First-principles data

| formula | space group | system | functional | remark | result |
|---|---|---|---|---|---|
| 1T-HfS2 | - | substitutional bismuth on the hafnium site (BiHf) | HSE06 hybrid DFT | spin-orbit coupling matters here, and is left out; may be too shallow; a less sure level; this method missed its lab check | charge-state transition level (0/-1) referenced to the VBM 0.30 eV; charge-state transition level (0/-1) under the CBM 1.56 eV |
| β-Si3N4 | P63/m | interstitial H next to interstitial H, net spin 1 μB at charge -1 and 0 μB at charge -2, in a metastable form at charge -1 | DD-r2SCAN | one charge is never the lowest (negative U); the pair isn't bound at some charges | charge-state transition level (-1/-2) referenced to the VBM 3.05 eV; charge-state transition level (-1/-2) under the CBM 3.90 eV |
| cubic Sc2O3 | Ia-3, #206 | vacant oxygen site (VO), net spin 1 μB at charge +1 and 0 μB at charge 0 | HISS | this method missed its lab check | charge-state transition level (+1/0) referenced to the VBM 4.87 eV; charge-state transition level (+1/0) under the CBM 1.78 eV |
| α-quartz SiO2 | P3221, #154 | sulfur-zirconium pair (SO–ZrSi), net spin 1 μB at charge -1 and 0 μB at charge -2 | HISS | it has rearranged away from the named sites; this method missed its lab check | charge-state transition level (-1/-2) referenced to the VBM 8.07 eV; charge-state transition level (-1/-2) under the CBM 0.90 eV |